Computed values

According to r²SCAN, orthorhombic Hf₂N₂S in Immm, orthorhombic has an atomic volume of 16.6 Å³ per atom.

According to r²SCAN, trigonal IrScCaO₆ in P3̄1c, trigonal (at 300 K) has a lattice contribution to the thermal conductivity of 4.6 W/(m K), an isotopically pure lattice thermal conductivity of 4.6 W/(m K), a lattice thermal conductivity of a polycrystal with 100 nm grains of 3.1 W/(m K), a lattice thermal diffusivity of 1.9 mm²/s, an isochoric heat capacity per unit volume of 2.45 MJ/(m³ K) and an anharmonic phonon line width in % of frequency (heat-capacity-weighted average) of 2.1.

According to r²SCAN, tetragonal MnCu₂AgSe₄ in I4̄2m, tetragonal has a vibrational contribution to the free energy at 50 K of 24 meV/atom, a vibrational contribution to the free energy at 100 K of 17 meV/atom, a vibrational contribution to the free energy at 200 K of -9 meV/atom, a vibrational contribution to the free energy at 298 K of -47 meV/atom, a vibrational contribution to the free energy at 600 K of -206 meV/atom and a vibrational contribution to the free energy at 1000 K of -476 meV/atom.

According to r²SCAN, hexagonal SnTi₂ in P6₃/mmc, hexagonal (at 600 K) has a median mean free path of heat carriers of 14 nm, a median vg of heat-carrying phonons of 3.0 km s⁻¹ and a median τph (heat carriers) of 4.4 ps.

According to HSE, ScInSnF6 in P3m1 has an electronic part of the relative permittivity (εel) of 2.98, an index of refraction (n) of 1.73, a n_max − n_min of 0.078, a below-bandgap Fresnel reflectance of 0.071 and an electronic polarizability αe of 14.1 Å³ per formula unit.

According to r²SCAN, orthorhombic Lu₂CaO₄ in Cmcm, orthorhombic has a vibrational contribution to the free energy at 50 K of 55 meV/atom, a vibrational contribution to the free energy at 100 K of 53 meV/atom, a vibrational contribution to the free energy at 200 K of 42 meV/atom, a vibrational contribution to the free energy at 298 K of 23 meV/atom, a vibrational contribution to the free energy at 600 K of -75 meV/atom and a vibrational contribution to the free energy at 1000 K of -261 meV/atom.

At the HSE level, monoclinic Na₃BS₃ (sodium orthothioborate) in C2/c, monoclinic shows an electronic part of the relative permittivity (εel) of 3.42, an index of refraction (n) of 1.85, a n_max − n_min of 0.162, a below-bandgap Fresnel reflectance of 0.089 and an electronic polarizability αe of 15.3 Å³ per formula unit.

According to r²SCAN, orthorhombic LiNaSe in Pnma, orthorhombic (at 300 K) has a size of cubic forces relative to harmonic forces in per cent for classical thermal motion of 23, a four-phonon scattering as a percentage of all scattering of heat-carrying phonons of 16 and a coherence contribution to lattice thermal conductivity in percent of 6.